According to AM05, ordered Cs0.5Rb0.5Li2Sb (space group Pmm2) has a volume of 30.6 Å³/atom. According to DFT-HSE06, BePbZn2S4 (space group I-42m) (in the unit cell of BeHgZn2S4) has a lowest optical phonon at the zone centre (negative if imaginary) of 24.39 cm⁻¹.